DFT results

Calculations on the (100) surface of V2O5 in P42/mbc with DFT (r2SCAN) yield a surface energy γ of 0.13 J m⁻².

Calculations on Ba₁₃Au₁₄Bi₁₄ in P3̄ with DFT (r2SCAN) yield a shear modulus G of 21 GPa and a Young's modulus E of 54 GPa.

Calculations on GdZn₂CoN₁₆H₃₂Cl₈ in P2/m with r²SCAN+rVV10 yield a D_calc of 2.55 g/cm3, an energy above the lowest-energy combination of other phases of 171 meV atom⁻¹ and a cohesive energy Ec of 3.42 eV per atom.

With r²SCAN+D4, we obtain for Ti₇S₆ in P6₃/mmc a D_calc of 4.15 g/cm3, an energy above the lowest-energy combination of other phases of 242 meV atom⁻¹ and an electronic DOS g(EF) of 0.49 per eV per atom.

Calculations on ThCr₂Si₂ in I4/mmm with DFT (r2SCAN) yield a net magnetic moment μ of 0.00 μB per atom.

With r²SCAN+rVV10, we obtain for LaScSe₃ in Cmcm (spin-paired calculation) an E_f of -2.19 eV per atom.

With DFT (r2SCAN), we obtain for the (10-12) surface of Ta4PtZn2 in P6/mmm a surface energy γ of 2.46 J m⁻².

Calculations on La₆Zn₂O₆Te₂Se₃ in I4̄m2 with evGW0 yield a computed VBM–CBM gap of 3.09 eV.

With r²SCAN+rVV10, we obtain for the (011) surface plane of AcSiSe₃ in P2₁/c an EA (semi-local DFT) of 2.46 eV and an ionization potential (semilocal DFT) of 5.21 eV.

Calculations on Nb2N3 in Immm with DFT (r2SCAN) yield a net magnetic moment μ of 0.00 μB per atom.

With r²SCAN+rVV10, we obtain for Ba₉(AsO₅)(AsO₄)₅ in P1 a bulk modulus of 79 GPa.

With DFT (r2SCAN), we obtain for BaYAgTe₃ in Cmcm an E_f of -1.50 eV per atom.

With r²SCAN+rVV10, we obtain for the (221̄) surface plane of Ba₄P₂S in Cc (remark: perhaps lowered by a distortion) a surface energy γ of 0.68 J m⁻².

With r²SCAN+rVV10, we obtain for YBe2 in P6/mmm an E_f of 0.04 eV per atom.

Calculations on K₅As₄ in P2₁ with r²SCAN+rVV10 yield a D_calc of 2.57 g/cm3, an energy above the lowest-energy combination of other phases of 74 meV atom⁻¹, a cohesive energy Ec of 2.38 eV per atom and an electronic DOS g(EF) of 0.11 per eV per atom.

With r²SCAN+rVV10, we obtain for the (110) surface of NaSr4GaAs2Te3 in Cccm (remark: may be polar) a surface energy γ of 0.58 J m⁻².